DFT results

YRh2Zn4 (P42/mnm) | r²SCAN | real permittivity ε′ at 633 nm -7.0 | imaginary part of the dielectric function at 633 nm 22
Ni2Rh2IrPt2 (C2/m) | r²SCAN | N(EF) including spin-orbit coupling 1.17 per eV per atom | SOC-corrected cohesive energy 5.20 eV atom⁻¹
KAgTcBr₆ (P3̄1c) | r2SCAN+rVV10 | Vzz at the K nucleus -0.25 ×10²¹ V/m² | potassium electric field gradient (EFG) asymmetry parameter 0.04 | magnitude of the K quadrupole coupling constant 0.360 MHz | highest NQR transition frequency for K 0.180 MHz | Vzz at the Ag nucleus 1.75 ×10²¹ V/m² | silver electric field gradient (EFG) asymmetry parameter 0.00
CaRuGa₄ (Pmma) | r²SCAN | imaginary dielectric function ε2 (interband only) at 0.5 eV 46 | imaginary dielectric function ε2 (interband only) at 0.75 eV 23 | imaginary dielectric function ε2 (interband only) at 1 eV 16 | imaginary dielectric function ε2 (interband only) at 1.25 eV 17 | imaginary dielectric function ε2 (interband only) at 1.5 eV 18 | imaginary dielectric function ε2 (interband only) at 2 eV 19
K3NaCd2F9 (P-3m1) | r²SCAN | m(Cd) 0.13 μB
Mg₃Rh₄As (I4/mmm) | r²SCAN | C11 271 GPa | C12 95.9 GPa | C13 97.4 GPa | C33 237 GPa | C44 77.1 GPa | C66 81.9 GPa
La₄Ir₂S (C2/m) | r²SCAN (remark: metallic, and in good metals electrons carry most of the heat) | Pugh's ratio B/G 2.53 | vl 3.01 km s⁻¹ | transverse speed of sound 1.53 km s⁻¹ | mean sound velocity vm 1.72 km s⁻¹ | Debye temp. 163 K | minimum lattice thermal conductivity 0.35 W/(m K)
CaAl₂O(BO₃)₂ (R3̄c) | GW (G0W0@r2SCAN) | theoretical minimum vertical gap between the valence and conduction bands 8.33 eV | spectral weight of the quasiparticle peak at the VBM 0.80 | QP weight at the CBM 0.88